The reaction Si2H6(g) + H* → SiH3* + SiH4(g) (exchange with a surface group; the molecule's Si atom gives one of its own H atoms to the leaving group, and takes the surface's) at a surface Si atom on Si(001)-(2×1):H at an in-plane strain of +3.0% (2.51 nm² cell) was studied in transition-state theory on RPBE//r²SCAN+rVV10 (remark: not checked against measurements), where its log10 of the rate in s⁻¹ per unoccupied site for gas-phase reactant at 1 Torr crossing the barrier at 400 °C equals -12.8, its log10 of the rate in s⁻¹ per unoccupied site for gas-phase reactant at 1 Torr crossing the barrier at 600 °C equals -9.2, its log10 of the rate in s⁻¹ per unoccupied site for gas-phase reactant at 1 Torr crossing the barrier at 800 °C equals -6.8 and its log10 of the rate in s⁻¹ per unoccupied site for gas-phase reactant at 1 Torr crossing the barrier at 1000 °C equals -5.2.
The etch step (*O)2Si(OH)2 + HCl(g) → (*O)SiCl(OH)2 + *OH (HCl breaking the Si-O back bond) on hydroxylated α-quartz SiO2(0001) with 9.7 geminal silanols per nm² (1.44 nm² cell) was studied in transition-state theory on RPBE//r²SCAN+rVV10 (remark: r2SCAN+rVV10 missed its lab check on barriers), where its base-10 logarithm of the forward rate per unoccupied site in s⁻¹, from the gas at 1 Torr, 25 °C equals -34.2, its base-10 logarithm of the forward rate per unoccupied site in s⁻¹, from the gas at 1 Torr, 250 °C equals -18.6 and its base-10 logarithm of the forward rate per unoccupied site in s⁻¹, from the gas at 1 Torr, 600 °C equals -10.2.